ordered Ga0.125Al0.875N (Cm), Ar(i) defect, alloy with ordered site occupancies
functional: DD-RSH-CAM
remark: this charge state isn't settled
d_min(Ar–Al), q = +4: 2.41 Å
d_min(Ar–Al), q = +2: 2.28 Å
d_min(Ar–N), q = +1: 2.05 Å
d_min(Ar–Al), q = 0: 2.07 Å
d_min(Ar–Al), q = -2: 2.08 Å